Calculated properties

DFT-PBEsol gives interstitial Ni in zinc-blende GaAs (F-43m) (neutral) a distance between Ni and its 3 nearest As neighbours of 2.39 Å and a distance between Ni and its 3 nearest Ga neighbours of 2.43 Å.